the Σ9 (114)[1-10] symmetric tilt grain boundary in diamond-cubic Si by r²SCAN (remark: not checked against measurements; a lower structure may exist; may depend on the cell's size) -> grain boundary formation energy 0.450 J/m^2, grain-boundary free volume per unit area 0.36 Å
Σ83(735)[11-2] symmetric tilt grain boundary in fcc copper by PBEsol (remark: the same calculation in r2SCAN missed its lab check) -> grain boundary formation energy 1.043 J/m^2